First-principles data

Compound	Case	Functional	Remark	Transition level above valence band of amorphous Si3N4 (+2/0) [eV]
O vacancy near the interface of SiO2 on Si3N4 (model 2)	5.4 Å from interface 1 in a-SiO2, coordinated by 2 Si	TASK	one site in one model; one charge is only metastable; its rebonding leaves an atom further out short of a bond; the same calculation in HSE06 missed its lab check	-0.47